Calculated properties

Fe2Ni (Cmcm) by PBE => density of states within about 0.4 eV of the Fermi level 0.933 states/eV per atom, spin polarisation near the Fermi level -38.64 %, largest spin moment on one atom 2.575 μB, energy relative to the I4/mmm order 18.25 meV/atom
NbRu3O8 (Cmmm), under 2 GPa by PBE => density of states within about 0.4 eV of the Fermi level 0.530 states/eV per atom